Q: What does detailed balance with unit sticking on rev-vdW-DF2 give for Si3H8 on a tetragonal MoSi2(110) surface terminated by both Mo and Si atoms (remark: this method missed its lab check on binding energies; an adsorbate has partly split)?
A: The log10(kd/s⁻¹) for desorption at 200 °C is -15.5, the log10(kd/s⁻¹) for desorption at 300 °C is -9.4 and the log10(kd/s⁻¹) for desorption at 400 °C is -5.2.

Q: What does r2SCAN meta-GGA give for alpha-ThSi2-type calcium disilicide (r2SCAN structure)?
A: The ⟨vF⟩ is 7.59 ×10⁵ m/s.

Task: estimate the HSE06-D3(BJ)//r2SCAN+rVV10 with a ωB97M-V cluster correction result for the etch step (*C)3Si(OH) + HCl(g) → (*C)2SiCl(OH) + *CH (HCl breaking the Si-C back bond) on 4H-SiC(0001) slab with one OH adsorbed on each top-layer Si atom (0.98 nm² cell) (remark: r2SCAN+rVV10 missed its lab check on barriers; on the hexagonally stacked one of this polytype's two terraces).
Answer: energy barrier from the adsorbed reactants to the transition state 4.00 eV, transition-state energy relative to the separated reactants 3.69 eV and energy barrier for the reverse reaction 0.86 eV

Task: estimate the RPBE//rev-vdW-DF2 result for the reaction CH3N(C)CH2CN(CH3)CH3* + O* → CH3N(C)CH2CN(CH2)CH3* + OH* on Ni(111) (remark: not checked against measurements).
Answer: energy change of the surface reaction, each species adsorbed on its own 0.25 eV

Task: estimate the PBE0-D3(BJ)//ωB97X-D3(BJ) result for the gas-phase dissociative electron attachment e⁻ + GeHFCl → GeHF⁻ + Cl (remark: not checked against measurements).
Answer: thermochemical threshold at 0 K 1.66 eV

Q: What does PBEsol on HSE06 geometries give for La on Hf's site in HfZrO4 in Pc (polar orthorhombic phase, Hf and Zr in alternate (001) planes, charge +2, spin 3/2, about C1 symmetry, nucleus: La with 8 O at 2.29 to 2.95 Å, part of the defect, 4.66 Å from the atom with the most spin) (remark: a lower, rearranged state exists; the defect's images may have set the spin's place)?
A: The Voronoi spin population of the atom is 0.051 electrons.

Q: What does a collision-limit estimate on ωB97M(2)//PBE0-D3(BJ) with Lindemann falloff give for the gas-phase reaction AlH(CH3)F → Al(CH3)F + H (remark: not checked against measurements)?
A: The common logarithm of an upper bound to k in s⁻¹ at 300 °C, N2 bath gas at 100 Pa is -16.0.

Q: What does r2SCAN+rVV10 with HSE06 band edges give for C on O's site in α-SnO in P4/nmm (remark: a charge may not be stable; a further charge may be stable; this method missed its lab check)?
A: The minimum stable charge q_min is -2 e.